DFT-PBE predicts that PtNiTe2 (space group #160) (under biaxial strain of +1% in the (0001) plane) has a N(E) within ~0.2 eV of EF of 0.533 states/eV per atom and a Fermi-surface average of vF of 6.789 10⁵ m/s. PW91 gives Cd2SeTe (space group #166) (+4.5% [1-100]/[0001] shear strain) a N(E) within ~0.2 eV of EF of 0.303 states/eV per atom and a Fermi-surface average of vF of 4.279 10⁵ m/s. PBE+SOC predicts that Ta (space group Im-3m) has a N(E) within ~0.2 eV of EF of 1.406 states/eV per atom and a Fermi-surface average of vF of 5.710 10⁵ m/s. DFT-PBEsol gives ZrNi4Zn (space group #216) (uniaxial [001] strain of +1.6%, laterally clamped) a N(E) within ~0.2 eV of EF of 0.630 states/eV per atom, a total energy per atom referenced to zero strain of 2.230 meV per atom and a uniaxial tensile stress (negative in compression) of 4.189 GPa.